DFT results

| Crystal | Space group | Method | Cell volume per atom [Å3/atom] |
|---|---|---|---|
| rhombohedral Bi2ScAlO6 | No. 146 | DFT (r2SCAN) | 12 |
| orthorhombic RbAlSi2O6 | No. 20 | DFT (PBEsol) | 16 |
| CaRhH2 | P4/mmm | DFT (r2SCAN) | 11 |
| rhombohedral SrCa5Se | No. 160 | DFT (r2SCAN) | 41 |
| trigonal Rb4(TeO3)Te | No. 156 | DFT (r2SCAN) | 29 |
| tetragonal SrBe2Si2 | No. 139 | DFT (PBEsol) | 16 |
| orthorhombic Pb4OSe3 | No. 59 | DFT (r2SCAN) | 28 |
| trigonal Hf2N2S | No. 164 | r2SCAN+rVV10 | 14 |